Calculated properties

Zr3Ni5Te6 (Cm, monoclinic) was studied in r2SCAN+rVV10, where its mass density equals 6.94 g/cm3, its E_compound − E_competing phases equals 90 meV per atom, its E_coh equals 4.72 eV atom⁻¹ and its density of states at the Fermi level equals 0.30 per eV per atom.
InKO2 (R-3m, rhombohedral) was studied in r2SCAN meta-GGA, where its mass density equals 5.33 g/cm3, its E_compound − E_competing phases equals -117 meV per atom and its E_coh equals 4.05 eV atom⁻¹.
LiNaN2 (P6_3/mmc, hexagonal) was studied in r2SCAN meta-GGA, where its enthalpy of formation equals -0.27 eV atom⁻¹.
Mg2FeO4 (C2/m) was studied in r2SCAN+U, where its mass density equals 3.81 g/cm3 and its E_compound − E_competing phases equals 59 meV per atom.
Within r2SCAN+rVV10, FeGd2I2 (P-3m1, trigonal) is found to have a mass density of 6.63 g/cm3, an E_compound − E_competing phases of 197 meV per atom, an E_coh of 4.00 eV atom⁻¹ and a density of states at the Fermi level of 0.16 per eV per atom.
NiReF6 (I4/m) was studied in r2SCAN+U, where its FM stabilisation energy with both spin configurations on a common structure equals -8.7 meV per magnetic atom, its Δ(E_AFM − E_FM) per +1% volumetric strain equals 1.69 meV per magnetic atom, its relative volume difference between parallel and antiparallel spin alignments (parallel minus antiparallel) equals 0.76 %, its FM/AFM ratio of local magnetic moment magnitudes equals 1.01, its absolute change in the FM–AFM energy difference for a 1% volume increase equals 1.69 meV per magnetic atom and its magnitude of ΔV/V needed to equalise the energies of the two magnetic phases equals 4.2 %.
Fe2LiF6 (C2, monoclinic) (element: Li) was studied in r2SCAN+U, where its energy above hull (E_hull) of the Li-free host framework equals 18 meV per atom.
CrSiP2N6 (Cm) was studied in r2SCAN meta-GGA (remark: the magnetic order is undecided), where its maximum magnetic moment on an individual atom equals 1.92 μ_B, its magnetisation μ_0M equals 0.26 T, its absolute spin polarisation at the Fermi level equals 100 % and its energetic preference for ferromagnetism over the lowest-lying alternative ordering equals 3 meV per magnetic atom.
Al2Mg7O10 (C2/m, monoclinic) was studied in r2SCANh, where its volume equals 9.2 Å³ per atom.
Within r2SCAN meta-GGA, Fe3CoB2 (Pma2) is found to have a mass density of 7.63 g/cm3, an E_compound − E_competing phases of 16 meV per atom, an E_coh of 5.42 eV atom⁻¹ and a density of states at the Fermi level of 0.47 per eV per atom.
HgNaO (I4/mmm, tetragonal) was studied in r2SCAN+rVV10, where its magnetic moment per atom equals 0.00 Bohr magnetons per atom.
Mn3Fe2Se6 (C2) was studied in r2SCAN meta-GGA, where its mass density equals 4.57 g/cm3 and its E_coh equals 3.76 eV atom⁻¹.